Calculated properties

Mo4S5Te2Se in Pm
functional: PBE
remark: doubtful: it includes the strain energy of another functional's geometry
ΔH_mix relative to Mo4S5Se3 (Pm) and Mo4S5Te3 (Pm): -6.787 meV/atom